Q: What does r²SCAN give for the (110) surface of Ti3IrO (Cmcm)?
A: The surface energy is 2.2 J m-2.

Task: estimate the r²SCAN result for the (100) surface of LaPd2O4 (I41/a).
Answer: surface energy 1.4 J m-2

Task: estimate the r²SCAN result for a (130) slab of Al1 In1 Te3 (#9) (remark: perhaps lowered by a distortion).
Answer: surface energy 0.4 J m-2

Q: What does r²SCAN give for the (111) surface of Ba3Cu4As4 (C2/m) (remark: perhaps lowered by a distortion)?
A: The surface energy is 0.6 J m-2.

Q: What does r²SCAN give for a (111) slab of Ca2 In1 O6 Ru1 (#12)?
A: The surface energy is 1.2 J m-2.

Q: What does r²SCAN give for a (213) slab of Ir3 Ni1 (#139)?
A: The surface energy is 2.7 J m-2.

Task: estimate the r²SCAN result for a (210) slab of Os1 Zr3 (#121).
Answer: surface energy 1.8 J m-2

Q: What does r²SCAN give for a (111) slab of Al2 N1 Zr3 (#213)?
A: The surface energy is 1.9 J m-2.

Q: What does r²SCAN give for the (100) surface of PbTm2S4 (Pnma)?
A: The surface energy is 0.4 J m-2.

Task: estimate the r²SCAN result for a (01-12) slab of Co9 Sc2 Zr1 (#166).
Answer: surface energy 2.1 J m-2

Q: What does r²SCAN+U give for a (010) slab of Al1 Mn1 O5 Sb1 (#55) (remark: may be polar)?
A: The surface energy is 0.7 J m-2.

Q: What does r²SCAN give for the (411) surface of PdPt8 (I4/mmm)?
A: The surface energy is 1.9 J m-2.

Q: What does r²SCAN give for a (10-14) slab of O9 Ta2 Zn4 (#165)?
A: The surface energy is 1.0 J m-2.

Task: estimate the r²SCAN+rVV10 result for a (100) slab of Mg1 Te2 Zn1 (#115).
Answer: surface energy 0.4 J m-2

Q: What does r²SCAN give for a (11-1) slab of Cd1 Ge1 P1 Sb1 Sn1 (#1)?
A: The surface energy is 0.5 J m-2.

Task: estimate the r²SCAN result for a (021) slab of Co1 Mn6 Ru1 (#65).
Answer: surface energy 2.1 J m-2

Q: What does r²SCAN give for a (111) slab of Ir2 Si2 Th1 (#129)?
A: The surface energy is 1.8 J m-2.

Q: What does PBEsol give for a (100) slab of O3 Pa1 Tl1 (#221)?
A: The surface energy is 0.8 J m-2.

Task: estimate the r²SCAN+rVV10 result for the (010) surface of Na2PdO2 (Cmc21).
Answer: surface energy 1.2 J m-2

Task: estimate the r²SCAN result for a (110) slab of Bi1 Li1 O6 Si2 (#15).
Answer: surface energy 0.6 J m-2

Task: estimate the r²SCAN result for the (001) surface of LiPrTe (P4/nmm).
Answer: surface energy 0.3 J m-2

Task: estimate the r²SCAN result for the (0001) surface of RbCu3O2 (P-3m1) (remark: may be polar).
Answer: surface energy 0.6 J m-2

Q: What does r²SCAN give for a (12-32) slab of Bi1 La1 O3 (#161)?
A: The surface energy is 0.7 J m-2.

Task: estimate the r²SCAN result for the (100) surface of CaCu3Ga2 (Cmmm).
Answer: surface energy 1.2 J m-2